DFT results

Task: estimate the MACE-MPA-0 (machine-learned potential) result for BeZn2STe2 (space group P63mc) (remark: without LO-TO splitting).
Answer: maximum zone-center phonon frequency (no LO-TO splitting) 472 cm^-1